Simulation summary

## pristine TiN(100) surface, etch step CF4(g) → CF3 (on 2 Ti) + F (on 1 Ti) (CF4 breaking its C-F bond), cell area 1.16 nm²
r²SCAN+rVV10 results
Bader atomic charge of the reacting titanium atom in the transition-state structure: 1.93 e
Bader atomic charge of the reacting carbon atom in the transition-state structure: 2.26 e
Bader atomic charge of the reacting fluorine atom in the transition-state structure: -0.61 e